Calculations on U$_2$B$_2$N in R$\bar{3}$m with r2SCAN yield a net magnetization of 0.00 Bohr magnetons per atom.

With r2SCAN, we obtain for NaBr2 in R-3m a net magnetization of 0.00 Bohr magnetons per atom.

Calculations on AlOF in P21/c with HSE06+D3 yield a net magnetization of 0.00 Bohr magnetons per atom.

With r²SCAN+rVV10, we obtain for InBi$_2$O$_3$I$_3$ in Pmmn a net magnetization of 0.00 Bohr magnetons per atom.

With r2SCAN, we obtain for La$_2$AsTe in I4$_1$/amd a net magnetization of 0.00 Bohr magnetons per atom.

With r²SCAN+U, we obtain for CaMnB$_2$O$_6$ in R$\bar{3}$ a net magnetization of 0.00 Bohr magnetons per atom.

Calculations on Tl$_2$Pt$_3$ in P6$_3$/mmc with r²SCAN+rVV10 yield a net magnetization of 0.00 Bohr magnetons per atom.

Calculations on Mn$_2$MgCa$_2$As$_2$O$_2$ in I$\bar{4}$m2 with r2SCAN yield a net magnetization of 0.00 Bohr magnetons per atom.

With PBE, we obtain for YGeTaO6 in P312 a net magnetization of 0.00 Bohr magnetons per atom.

With r2SCAN, we obtain for half-Heusler SnNiTh a net magnetization of 0.00 Bohr magnetons per atom.

With PBEsol, we obtain for Dy$_2$SiTe in C2/m (remark: 4f moments left out) a net magnetization of 0.00 Bohr magnetons per atom.

Calculations on Fe$_3$Ca$_5$O$_{10}$ in P4/mmm with r2SCAN yield a net magnetization of 0.00 Bohr magnetons per atom.

With r2SCAN, we obtain for SiB$_2$O$_5$ in P1 a net magnetization of 0.00 Bohr magnetons per atom.

With r2SCAN, we obtain for C15 Mg$_2$Gd a net magnetization of 0.00 Bohr magnetons per atom.

With HSE06, we obtain for Al(SO4)F in Pnma, No. 62 a net magnetization of 0.00 Bohr magnetons per atom.

With r2SCAN, we obtain for Fe$_3$CaN$_4$ in I$\bar{4}$2m a net magnetization of 0.00 Bohr magnetons per atom.